Computed values

* Co at the Σ13 (510)[001] symmetric tilt grain boundary in fcc Cu, substituting on the most compressed Cu site, one solute atom per 0.98 nm²: r²SCAN (remark: this method missed its lab check) segregation energy from a substitutional site in bulk Cu (negative if bound) 0.09 eV